[r2SCAN] LaPd2Ga(10-10) (R-3m, #166), d_slab = 7.6 Å: mean distance to the nearest neighbour = 2.646 Å, distance between the film's outermost nuclei = 6.179 Å, shortest distance between two atoms = 2.485 Å
[r2SCAN] FeRh2Al8(001) (Immm, #71), d_slab = 16.0 Å (remark: not the ground state): mean distance to the nearest neighbour = 2.502 Å, distance between the film's outermost nuclei = 14.73 Å, shortest distance between two atoms = 2.404 Å